DFT results

At the anisotropic Eliashberg theory in PBEsol, with spin-orbit coupling level, NaCl-type HgPo shows a superconducting critical temperature from the anisotropic Eliashberg equations with spin-orbit interaction of 4.0 K.